Calculated properties

Within DFT-r2SCAN, S substituting for Sc at the Σ11 (113)[1-10] symmetric tilt grain boundary in L12 Al3Sc (0.9 solute atoms/nm²) (remark: not checked against measurements) is found to have an energy of segregation from the same kind of site in bulk Al3Sc to the most stable site (negative if bound) of -1.66 eV.